- GeTiO₄ (space group P-6m2, hexagonal): hybrid DFT (HSE06) calculated band gap 5.81 eV